Computed values

compound & case & functional & remark & result \\
\hline
Se + Rb system (two neutral atoms in free space) & state: lowest found, energy reference: free atoms & scalar-relativistic ωB97M-V & not checked against measurements & interaction energy (0.7 Å apart) 631.4 eV; interaction energy (0.8 Å apart) 384.6 eV; interaction energy (0.9 Å apart) 248.3 eV; interaction energy (1 Å apart) 165.7 eV; interaction energy (1.1 Å apart) 111.8 eV; interaction energy (1.2 Å apart) 75.38 eV \\
adsorbed HI on Al-terminated θ-CuAl2(001) & - & optB88-vdW//rev-vdW-DF2 & the same calculation in rev-vdW-DF2 missed its lab check on binding energies; some starts fell apart, so it may be short-lived & harmonic free energy of adsorption at 10 Pa (200 °C) 0.68 eV; harmonic free energy of adsorption at 10 Pa (300 °C) 0.89 eV; harmonic free energy of adsorption at 10 Pa (400 °C) 1.10 eV \\